Calculated properties

willemite-II Si3N4 (I-43d) / GGA-PBE / energy relative to the P31c phase: 99.30 meV/atom